Computed values

Q: What does DFT-r2SCAN give for tetragonal zirconium titanium nitride (ZrTiN2) (P4/mmm)?
A: The V/N is 10.9 Å³/atom.

Task: estimate the DFT-r2SCAN result for LiAu5 (Cmmm).
Answer: V/N 16.8 Å³/atom

Q: What does r2SCAN+U give for cubic lanthanum iron fluoride (LaFeF6) (Fm-3m)?
A: The V/N is 19.5 Å³/atom.

Task: estimate the DFT-r2SCAN result for cubic CsBC3ClF9 (P2_13).
Answer: V/N 15.2 Å³/atom

Q: What does DFT-r2SCAN give for monoclinic FeIr2Pt intermetallic (P2/m)?
A: The V/N is 14.1 Å³/atom.

Q: What does r2SCAN+U give for KPuSnCl6 (P42nm)?
A: The V/N is 33.2 Å³/atom.

Task: estimate the r2SCAN+rVV10 result for rhombohedral Th5Sb4As (R-3m).
Answer: V/N 30.9 Å³/atom

Task: estimate the r2SCAN+rVV10 result for triclinic ytterbium silver chloride (YbAg3Cl6) (P-1).
Answer: V/N 24.1 Å³/atom

Task: estimate the DFT-r2SCAN result for monoclinic La3Ru3Zn intermetallic (P2_1/m).
Answer: V/N 22.4 Å³/atom

Q: What does r2SCAN+U give for monoclinic barium scandium tungsten oxide (Ba2ScWO6) (C2/m)?
A: The V/N is 14.5 Å³/atom.

Q: What does r2SCAN+U give for LiNpMo2O8 (C2)?
A: The V/N is 13.2 Å³/atom.

Task: estimate the DFT-r2SCAN result for tetragonal cesium rubidium uranium oxide (CsRbUO4) (I4mm).
Answer: V/N 20.0 Å³/atom